formula, case, method, remark, result
SiBr2Cl* → SiBrCl* + Br* on the Mo/Si-terminated (110) surface of tetragonal MoSi2, -, optB88-vdW//rev-vdW-DF2, the same calculation in rev-vdW-DF2 missed its lab check, activation barrier from the adsorbed reactant 0.19 eV
the reaction MoO2(acac)2* → MoO(acac)2* + O* on Mo(110) precovered with 9.1 CO per nm², "1.75 nm² cell, acac: acetylacetonate", r2SCAN+rVV10//rev-vdW-DF2, "the same calculation in rev-vdW-DF2 missed its lab check on clean surfaces' barriers; the barrier may be too high, as the path starts above the reactants' lowest state", activation barrier from the adsorbed reactant 0.71 eV; energy of the transition state relative to the gas-phase reactant -3.68 eV
AlH2(CH3)* dissociation to AlH(CH3)* + H* on the RuAl(110) surface exposing both Al and Ru, -, rev-vdW-DF2, this method missed its lab check; a bond is so stretched that an adsorbate may be little more than its pieces, activation barrier from the adsorbed reactant 0.03 eV
reaction Rh(EtCp)(chd)* → Rh(cyclo[C(CHCH3)CHCHCHCH])(chd)* + H* on Rh(100), "chd: 1,3-cyclohexadiene", optB88-vdW//rev-vdW-DF2, the same calculation in rev-vdW-DF2 missed its lab check, activation barrier from the adsorbed reactant 0.35 eV; energy of the transition state relative to the gas-phase reactant -1.51 eV
splitting of surface-bound N2H4 into surface-bound NH2NH and H on the iridium (211) surface already carrying 1.6 cyclopentadienyl ligands per square nanometer, 1.82 nm² cell, rev-vdW-DF2, this method missed its lab check on clean surfaces' barriers, activation barrier from the adsorbed reactant 0.59 eV; reverse activation barrier from the separately adsorbed products 1.29 eV
the reaction AlFI* → AlF* + I* on Al-terminated NiAl(100), -, optB88-vdW//rev-vdW-DF2, the same calculation in rev-vdW-DF2 missed its lab check; the saddle is mainly another motion than the bond's breaking, activation barrier from the adsorbed reactant 0.03 eV
reaction NiCp(NO)* → Ni(Cp)* + NO* on Ni/Si-terminated NiSi(111) precovered with 4.3 I per nm², 1.16 nm² cell, r2SCAN+rVV10//rev-vdW-DF2, "the same calculation in rev-vdW-DF2 missed its lab check on clean surfaces' barriers; the layer rearranges into a higher form than its reference, and a lower one may exist; a lower path, on which other bonds change too, may exist", "activation barrier from the adsorbed reactant 0.53 eV; energy of the transition state relative to the gas-phase reactant -1.87 eV; energy of the transition state less that on the clean surface, both relative to the gas 1.04 eV"
the reaction Al(C2H5)2* → Al(C2H5)* + C2H5* on Al/Cu-terminated η2-CuAl(001) (axes b < c < a), -, optB88-vdW//rev-vdW-DF2, the same calculation in rev-vdW-DF2 missed its lab check, activation barrier from the adsorbed reactant 0.26 eV